| Compound | Symmetry | Case | Method | Remark | Result | experiment |
|---|---|---|---|---|---|---|
| orthorhombic LiScSe₂ | Cmmm | - | r2SCAN+rVV10 | - | ΔHf -1.8 eV/atom | - |
| hexagonal Sc₃ZnB₄ | P6̄m2 | - | DFT (r2SCAN) | - | calculated Eg 0.0 eV | - |
| orthorhombic LiV₂F₇ | C222₁ | - | r2SCAN+rVV10 | - | mass per unit volume 3.71 g/cm³; decomposition energy ΔEd (compound minus competing phases) 6 meV/atom; cohesive energy 5.06 eV/atom | - |
| cubic Os₂TiSn | Fm3̄m | - | DFT (r2SCAN) | - | mass per unit volume 14.61 g/cm³; decomposition energy ΔEd (compound minus competing phases) 92 meV/atom; cohesive energy 6.36 eV/atom | - |
| orthorhombic lanthanum orthoborate | Pnma | - | DFT (PBE) | - | calculated Eg 4.5 eV | - |
| tetragonal LuLF | I4₁/a | - | DFT (r2SCAN) | - | shear modulus μ 35.7 GPa; elastic modulus (E) 95 GPa | - |
| trigonal Li₂SrMg(PO₄)₂ | P3̄ | gap: HSE06, wavelength: 589, thickness: 500 | r2SCAN with independent particles and HSE06's gap | - | polarization anisotropy of the absorption onset 0.29 eV; abs. coeff. (589 nm) 0.00 per μm; theoretical maximum solar cell efficiency for a film 500 nm thick 0.0 %; high-frequency dielectric constant ε∞ in the independent-particle approximation 2.69; Abbe number Vd 81.2 | - |
| trigonal Rb₂In₄O₇ | P3̄1m | - | DFT (r2SCAN) | - | mass per unit volume 6.05 g/cm³; decomposition energy ΔEd (compound minus competing phases) 13 meV/atom; cohesive energy 4.15 eV/atom | density = 6.13 g/cm³ (calculated from X-ray cell) |
| triclinic TlAgF₆ | P1̄ | - | DFT (r2SCAN) | - | atomic volume 15 Å³/atom | - |
| cubic CuBe | Pm3̄m | - | DFT (r2SCAN) | - | shear modulus μ 81 GPa; elastic modulus (E) 206 GPa | - |
| SrCa3Cu | Cmcm | - | DFT (r2SCAN) | - | magnetic moment per atom 0.0 μB per atom | - |
| hexagonal OsTa₃S₆ | P6₃22 | - | DFT (r2SCAN) | - | shear modulus μ 93.5 GPa; elastic modulus (E) 226 GPa | - |
| Mo4NiH5 | I4/m | - | DFT (r2SCAN) | - | mass per unit volume 8.97 g/cm³; decomposition energy ΔEd (compound minus competing phases) 64 meV/atom; cohesive energy 3.83 eV/atom; density of states at the Fermi energy 0.47 per eV per atom | - |
| tetragonal NaLaFe₄P₄ | P4/mmm | - | r2SCAN+rVV10 | - | magnetic moment per atom 0.0 μB per atom | - |
| hexagonal K₂Zn₃As₃ | P6̄2m | - | r2SCAN+rVV10 | - | K0 31 GPa | - |
| tetragonal Zr₂NiIn₈ | P4/mmm | - | DFT (r2SCAN) | - | mass per unit volume 8.14 g/cm³; cohesive energy 3.46 eV/atom; density of states at the Fermi energy 0.41 per eV per atom | - |
| tetragonal ScBN₂ | I4̄2d | - | TASK | - | calculated energy difference ΔEg between the smallest direct and fundamental band gaps in TASK 0.03 eV | - |
| hexagonal LiC₂ | P6/mmm | - | DFT (PBE) | - | atomic volume 7 Å³/atom | - |
| rhombohedral Rb₁₀Cd₂O₇ | R3̄ | - | DFT (r2SCAN) | - | magnetic moment per atom 0.0 μB per atom | - |
| monoclinic PaTaO₅ | C2/c | - | DFT (r2SCAN) | - | mass per unit volume 8.23 g/cm³; cohesive energy 7.57 eV/atom | - |
| tetragonal LiAlSiO₄ | I4̄ | - | r2SCAN+D4 | - | ΔHf -3.0 eV/atom | LiAlSiO4 (β-eucryptite): formation enthalpy = -3.0494 eV/atom (single crystal, 298 K) |
| rhombohedral Bi₃AlO₆ | R3 | - | hybrid DFT (HSE06) | - | calculated Eg 3.2 eV | - |
| cubic ScHfAl₄ | F4̄3m | - | DFT (r2SCAN) | - | magnetic moment per atom 0.0 μB per atom | - |
| pyrochlore yttrium dititanate | Fd3̄m | compare: structure | DFT (LDA) | - | calculated LDA band gap 2.87 eV | - |
| orthorhombic LiLaO₂ | Cmcm | - | DFT (r2SCAN) | - | atomic volume 14 Å³/atom | - |
| hexagonal LaCo₃Cu₂ | P6/mmm | double counting: fixed, kelvin: 600 | PBEsol+DMFT at 600 K with a fixed double counting | - | spectral weight on magnetic ions normalised to the total at the poorer edge of the DMFT energy gap, assigned 0 if there is no gap or a broad band sets it 0.0 % | - |
| orthorhombic GdIrB₂ | Pnma | - | DFT (r2SCAN) | the magnetic order is undecided | highest magnetic moment on any atom 6.97 μ_B; saturation magnetic polarisation Js 1.60 T; Fermi-level spin polarization magnitude 26 %; ferromagnetic stabilization energy relative to the lowest competing magnetic order 3 meV per magnetic atom | - |
| Cs2V2HF5 | Ama2 | - | r2SCAN+U | - | mass per unit volume 4.66 g/cm³; decomposition energy ΔEd (compound minus competing phases) 12 meV/atom | - |
| L21 Ru₂NbAl | - | - | DFT (r2SCAN) | - | ΔHf -0.7 eV/atom | - |
| trigonal LaTiNbO₆ | P312 | - | DFT (r2SCAN) | - | mass per unit volume 5.13 g/cm³; cohesive energy 6.94 eV/atom | - |
| hexagonal CaPt₂ | P6₃/mmc | - | the RPA on formation and cohesion (on PBEsol's orbitals) | - | E_f (RPA) -0.86 eV/atom | - |
| orthorhombic CaLuScO₄ | Cmc2₁ | - | DFT (PBEsol) | - | magnetic moment per atom 0.0 μB per atom | - |